Simulation summary

1. tetragonal Ir2PdSc3 (P4/mmm, No. 123): r²SCAN reflectance (450 nm) 34 %, reflectance (550 nm) 48 %, reflectance (633 nm) 60 %, reflectance (650 nm) 62 %